Calculated properties

Crystal, System, Functional, Remark, ²H QCC (C_Q) [MHz], Electric field gradient asymmetry parameter
amorphous InGaZnO₄ quenched at 3 K/ps, "H atom (neighbours Zn at 1.81 Å (which has 4 O), Zn at 1.97 Å (4 O), Ga at 2.03 Å (5 O); nearest O at 2.54 and 2.55 Å) at interstitial H (charge -1; as H on metal; nearest metals Zn at 1.8 Å, Zn at 2.0 Å, Ga at 2.0 Å, Ga at 2.8 Å and Zn at 3.1 Å)", r2SCAN, "such values missed their lab check, which had only other elements; a learned potential made the glass; usually not the lowest form at this charge", 0.030, 0.59